Computed values

crystal & space group & system & method & remark & result \\
\hline
HfNb$_2$Ir$_9$ intermetallic & P$\bar{3}$m1, No. 164 & - & DFT (r2SCAN) & - & polycrystalline transverse sound velocity 3.249 km/s; θ$_D$^el 435.3 K \\
La2Rh3Zn & P63/mmc & - & rev-vdW-DF2 & doubtful: it includes the strain energy of another functional's geometry & formation energy per atom -0.6 eV/atom \\
CsSrBr$_3$ (cesium strontium bromide) & R$\bar{3}$, No. 148 & (11$\bar{2}$0) slab, 8.1 Å slab & DFT (r2SCAN) & - & valence band maximum below the vacuum level 6.8 eV \\
SrCo$_2$Ga$_2$ intermetallic & I4/mmm, No. 139 & (100) slab, 4.1 Å slab & DFT (r2SCAN) & - & average distance from each atom to its closest neighbor 2.468 Å; z$_{max}$ − z$_{min}$ of the slab's atomic positions 2.696 Å; smallest interatomic separation 2.326 Å \\
MgSc$_2$In intermetallic & Fm$\bar{3}$m, No. 225 & - & SG4 & - & electronic DOS in a window of about ±0.4 eV centered on the Fermi energy 0.797 states/eV per atom \\
strontium platinum germanide (Sr$_3$Pt$_4$Ge$_2$) & C2/m, No. 12 & - & DFT (r2SCAN) & - & mean atomic volume 23 Å³/atom \\
TiNbMoZn intermetallic & P4mm, No. 99 & - & SevenNet-l3i5 (machine-learned potential) & - & formation energy per atom -0.2 eV/atom \\
Sc$_5$GeSe$_5$ & C2/m, No. 12 & (100) slab, 17.1 Å slab & DFT (PBEsol) & - & electronic DOS in a window of about ±0.2 eV centered on the Fermi energy 0.312 states/eV per atom \\